DFT results

Calculations on beta-Si3N4(0001) (4.4 Å thick) with PBEsol yield a conduction band minimum below the vacuum level of 4.7 eV. Measurements on Si3N4 (amorphous) find an electron affinity of 2.1 eV.
With PBEsol, we obtain for a neutral Ge self-interstitial in monoclinic Si5C3Ge2 [Cm] (30-site supercell) (remark: doubtful: the average over energy may be far from the value at the Fermi level itself, and can even change the other way) an average DOS within approximately ±0.4 eV of the Fermi level of 0.169 states/eV per atom.
Calculations on tetragonal rutile VO2(100) (11.3 Å thick) with RPBE yield an average DOS within approximately ±0.2 eV of the Fermi level of 0.424 states/eV per atom, a spin polarisation near the Fermi level of 99.22 % and a maximum atom-resolved spin moment of 1.276 μB.
Calculations on CsRb6Na5O12 [Pmm2] with r2SCAN (remark: doubtful: the cell and its end members may not have kept one structure) yield an E_mix (ref. CsRbO2 and RbNaO2, both Pmmn) of 26.52 meV/atom.
With PBE+D3(BJ), we obtain for a neutral O vacancy (next to 3 Si) in monoclinic MgSiO3 [C2/m] (30-atom cell, μi = μi(pure element)) (remark: doubtful: it includes the strain energy of another functional's geometry) a formation energy of 6.3 eV.
Calculations on a two-dimensional crystal of γ-GaSe [R3m] (1 layer thick) with r2SCAN (remark: doubtful: it includes the strain energy of another functional's geometry) yield a ΔEf of -0.7 eV per atom.
Calculations on tetragonal LaScGe(100) [I4/mmm] (6.5 Å thick) with r2SCAN yield an average nearest-neighbor distance of 2.961 angstrom, an extent of the slab's atomic coordinates along the surface normal of 4.940 angstrom and a shortest interatomic contact of 2.793 angstrom.
With r2SCAN, we obtain for trigonal Ge3SSeTe(11-20) [P3m1] (9.9 Å thick) (remark: doubtful: it includes the strain energy of another functional's geometry) a surface energy of 0.2 J m-2.
Calculations on antifluorite Ir2P with PET-OMat-S (machine-learned potential) yield a ΔEf of -0.4 eV per atom.
Calculations on a neutral C vacancy (site 3 of 3) in rhombohedral ordered Ta0.8Nb0.2C [R-3m] (40-site supercell) with r2SCAN yield an average DOS within approximately ±0.4 eV of the Fermi level of 0.324 states/eV per atom.
Calculations on orthorhombic BAlN2(100) [Pmn2_1] (4.2 Å thick) with PBEsol yield a conduction band minimum below the vacuum level of 3.1 eV.
With rSCAN, we obtain for monoclinic Ir3Te2Se4 [Cm] (remark: doubtful: it includes the strain energy of another functional's geometry) an E_mix (ref. IrTe2 and IrSe2, both C2/m) of -5.182 meV/atom.
Calculations on MgCu2-type EuAl2 with PBEsol yield an average DOS within approximately ±0.4 eV of the Fermi level of 1.341 states/eV per atom, a spin polarisation near the Fermi level of 66.17 % and a maximum atom-resolved spin moment of 6.524 μB.
With rigid-ion Morse (force field), we obtain for orthorhombic ordered Zr0.5Ti0.5O2(100) [Pmn2_1] (3.9 Å thick) a surface energy of 0.8 J m-2.
With HSE06, we obtain for tetragonal Hg2MgSeTe2(100) [I-4m2] (4.6 Å thick) an E_vac − E_VBM of 5.9 eV.
With PBE, we obtain for monoclinic Ge3Si2C(010) [Cm] (7.2 Å thick) a conduction band minimum below the vacuum level of 4.7 eV.